DFT results

[r²SCAN] Nb₄Mo₃Ru in Pmmm, no. 47, (011) slab, top layer a half-occupied layer of NbRu, then NbMo: work function = 3.64 eV
[HSE06] LaVO₄ in P2₁/c, no. 14, O self-interstitial (Oᵢ) (remark: further charges may be stable): transition level above valence band (+2/0) = 1.00 eV, transition level below conduction band (+2/0) = 4.15 eV, transition level above valence band (0/-2) = 3.22 eV, transition level below conduction band (0/-2) = 1.93 eV
[r²SCAN] α-quartz SiO2 in P3221, N on O's site next to N on O's site (remark: the host may rearrange around N_O–N_O(+3); N_O–N_O(+3) may not be converged; the host may rearrange around N_O–N_O(+2)): transition level above valence band (+3/+2) = -0.17 eV
[r²SCAN] LaFe2P2 in I4/mmm, (001) surface, ending in half a plane of La over P: tensile surface stress averaged over directions = -0.1 N/m
[r2SCAN with HSE06 band edges] Bi₆Ti₃TeO₁₈ in P1, no. 1, Al substitutional on Ti (Al_{Ti}), Wyckoff position 1a at (0.19, 0.05, 0.42), chemical potentials most favourable to the defect (remark: further charges may be stable): formation energy with Fermi level at valence band top (charge +1) = 1.00 eV, formation energy with Fermi level at valence band top (charge -1) = 2.37 eV
[r2SCAN with HSE06 band edges] ZnO, Ga substitutional on Zn (Ga_{Zn}), at the chemical potential limit most favorable to the defect (remark: further charges may be stable): formation energy with Fermi level in mid gap = -1.24 eV
[r²SCAN] spinel Ni₃S₄, (111) slab, top layer Ni, then Ni and 3 S and, on the other side, top layer Ni, then 3 S: mean surface energy = 0.89 J/m², mean tensile surface stress averaged over directions = -0.4 N/m
[HSE06] BiSiTe₃ in R3̄, no. 148, As substitutional on Te (As_{Te}): transition level above valence band (0/-1) = 0.02 eV, transition level below conduction band (0/-1) = 1.22 eV
[r²SCAN] L12 MnZn3 in Pm-3m, (110) surface, ending in half a plane of MnZn over 2 Zn: work function = 4.30 eV
[r²SCAN] FeSi-type AuBe, (110) slab, top layer a half-occupied layer of Be, then Be and, on the other side, top layer a half-occupied layer of Be, then AuBe: mean surface energy = 1.36 J/m², mean tensile surface stress averaged over directions = 0.7 N/m
[DD-RSH-CAM] Ba₃Si₄P₆ in P2₁/m, no. 11, Se substitutional on P (Se_{P}), 2e Wyckoff site, (x, y, z) = (0.1, 0.25, 0.41): transition level above valence band (+1/0) = 1.13 eV, transition level below conduction band (+1/0) = 0.00 eV
[r2SCAN+U] CaFe3O5 in Cmcm, (001) surface, ending in half a plane of Fe over O, from the bulk band edges: ionization energy = 4.71 eV
[r²SCAN] Nd₃TaO₇ in C222₁, no. 20, (001) slab, top layer Nd₂O₃, then O and, on the other side, top layer O, then O and NdTa: mean surface energy = 1.23 J/m², empty surface states below conduction bottom = 0.40 eV, mean tensile surface stress averaged over directions = 0.8 N/m
[HSE06] HgCd₂O₃ in R3̄m, no. 166, (101̄4) slab, top layer O, then Cd, from the bulk band edges: electron affinity = 4.63 eV
[r2SCAN+U] Ti₅NbO₁₂ in C2/m, no. 12: volume = 10.7 Å³/atom
[r2SCAN+rVV10] PbTe3 in P4/nmm, (110) surface, ending in PbTe3 over PbTe3: work function = 4.55 eV
[r2SCAN with HSE06 band edges] monoclinic Ga₂S₃, Ga-on-S antisite (Ga_{S}), Wyckoff position 4a at (0.2, 0.09, 0.63), chemical potentials most favourable to the defect (remark: further charges may be stable): formation energy with Fermi level in mid gap = 1.96 eV
[HSE06] θ-Al₂O₃ in C2/m, no. 12, Si substitutional on Al next to the Al vacancy (Si_{Al}–V_{Al}) (remark: the host may rearrange around Si_Al–v_Al(0)): binding energy (positive if they attract) (between neutral defects) = 5.46 eV
[r2SCAN with HSE06 band edges] CdGa₄P₄S in R3m, no. 160, O substitutional on P (O_{P}), on the 3a site, fractional coordinates 0, 0, 0.05: emission width at 300 K (hole capture at charge 0) = 0.25 eV
[r2SCAN with HSE06 band edges] Cu2MgSiSe3S in Cm, Li on Mg's site: transition level above valence band (0/-1) = 0.14 eV, transition level below conduction band (0/-1) = 2.08 eV
[r2SCAN+rVV10] Pr3TiSb5 in P63/mcm, (0001) surface, ending in half a plane of TiSb2 over Pr3Sb3: tensile surface stress averaged over directions = 0.2 N/m
[HSE06] CuB(S₀.₃₇₅Se₀.₆₂₅)₂ in I4̄2d, no. 122, randomly substituted solid solution: calculated band gap = 2.41 eV
[r²SCAN] Ba₃Nb₁₆O₂₃ in Cmmm, no. 65, (010) slab, top layer BaO₅, then 2 Nb: outer atoms move out from slab middle (O) = -0.01 Å, outer atoms move out from slab middle (Ba) = -0.19 Å
[r2SCAN with HSE06 band edges] Li4Ca(BO3)2 in Pnnm, Na on Ca's site (remark: further charges may be stable): unpaired electrons (charge 0) = 1, unpaired electrons (charge -1) = 0.00
[r2SCAN+rVV10] α-HIO₃, (100) slab, top layer O, then H, I and O, from the bulk band edges: electron affinity = 3.40 eV
[r2SCAN+rVV10] HfSe₁.₈₇₅S₁.₁₂₅ in P2₁/m, no. 11, randomly substituted solid solution: mean nearest neighbour distances (Hf–Se) = 2.76 Å, mean nearest neighbour distances (Hf–S) = 2.69 Å, mean nearest neighbour distances (Se–Se) = 2.36 Å, mean nearest neighbour distances (Se–S) = 2.23 Å, mean nearest neighbour distances (S–S) = 2.08 Å
[HSE06] alpha-SrSiO₃, Cl substitutional on O (Cl_{O}), Wyck. 8f, x/a = 0.22, y/b = 0.41, z/c = 0.38: transition level above valence band (+1/-1) = 4.57 eV, transition level below conduction band (+1/-1) = 1.85 eV
[r2SCAN+rVV10 with HSE06 band edges] C₁₁H₁₀Cu₂I₂N₂S in P1̄, no. 2, Si substitutional on N (Si_{N}), 2i site, fractional coordinates 0.13, 0.42, 0.38, in equilibrium with the competing phases the host would decompose into: formation energy with Fermi level at valence band top (charge -1) = 4.53 eV
[r²SCAN] 6H-perovskite Ba₃LaIr₂O₉, (110) slab, top layer Ba₂O (out of Ba₂Ir₂O), then O, a half-occupied layer of O, 2 Ir (out of Ba₂Ir₂O) and 2 O: work function = 2.46 eV
[r²SCAN] Ga3AlO6 in R-3, neutral Al vacancy, Al-rich: formation energy = 12.91 eV
[r2SCAN+rVV10] C₁₈H₁₆CdN₁₄O₂ in P1̄, no. 2, (101̄) slab, top layer 2 H, then C: tensile surface stress averaged over directions = 0.3 N/m
[DD-RSH-CAM] Ta₃N₅ in Cmcm, no. 63, Si substitutional on N (Si_{N}), Wyck. 8f, x/a = 0, y/b = 0.31, z/c = 0.07 (remark: further charges may be stable): transition level above valence band (+3/+1) = 2.10 eV, transition level below conduction band (+3/+1) = 0.25 eV, transition level above valence band (+1/-1) = 2.15 eV, transition level below conduction band (+1/-1) = 0.20 eV